Ba$_2$MgB$_6$O$_{12}$ in R$\bar{3}$, Mg$_\text{Ba}$ by r2SCAN with HSE06 band edges -> unpaired electrons (charge +1) 1, unpaired electrons (charge 0) 0.00, unpaired electrons (charge -1) 1, unpaired electrons (charge -2) 0.00